PdCsF5 (space group Immm, orthorhombic), nonmagnetic calculation by r2SCAN+rVV10 => ΔHf -2.03 eV/atom
Li2KF3 (space group Cmc2_1, orthorhombic) by r²SCAN => mass density 2.42 g/cm3, energy relative to competing phases 24 meV per atom, atomisation energy per atom 4.17 eV/atom
Zn4Ni2Ca13 (space group Immm, orthorhombic) by r²SCAN => mass density 2.47 g/cm3, energy relative to competing phases 52 meV per atom, atomisation energy per atom 2.30 eV/atom, D(EF) 0.77 per eV per atom
Co3O7P (space group R3m, rhombohedral) by r2SCAN+U => mass density 4.34 g/cm3, energy relative to competing phases 64 meV per atom
sodalite-type silica by GGA-PBE => magnetization M 0.00 μ_B/atom
Au2K3O4 (space group Cmcm, orthorhombic) by r²SCAN => atomic volume 19.0 A^3/atom
CrNiAs (space group P-62m) by GGA-PBE => K0 129 GPa
ThOsIrSi2 (space group P4/nmm) by r²SCAN => magnetization M 0.00 μ_B/atom
HgSi2H6 (space group P2_1/c, monoclinic) by r2SCAN+D4 => ΔHf 0.06 eV/atom
YbTe (ytterbium telluride) (space group Fm-3m, cubic) by GGA-PBE => calculated band gap Eg 0.00 eV [experiment: band gap 2.0 eV]
Tl2IBr (space group Fm-3m) by r2SCAN+rVV10 => G 9 GPa, Young modulus 24 GPa
PdNiMn2As2 (space group P4/nmm, tetragonal) by r²SCAN => highest magnetic moment on any atom 4.08 Bohr magnetons, spontaneous magnetization 1.03 T, magnitude of the spin polarization at the Fermi level 77 %, ferromagnetic stabilization energy relative to the lowest competing magnetic order 15 meV per magnetic atom
Pb2FeReO6 (space group I4/mmm) by r2SCAN+U => highest magnetic moment on any atom 3.52 Bohr magnetons, spontaneous magnetization 0.27 T, magnitude of the spin polarization at the Fermi level 100 %, ferromagnetic stabilization energy relative to the lowest competing magnetic order 32 meV per magnetic atom
Rh3Fe (space group I4/mmm, tetragonal) by r²SCAN => mass density 11.25 g/cm3, energy relative to competing phases 27 meV per atom, atomisation energy per atom 5.34 eV/atom, D(EF) 0.72 per eV per atom
Lu4O5S (space group P2/m) by r²SCAN => ΔHf -3.57 eV/atom
InRbCs2Cl6 (space group R3, rhombohedral) by r2SCAN+rVV10 => magnetization M 0.00 μ_B/atom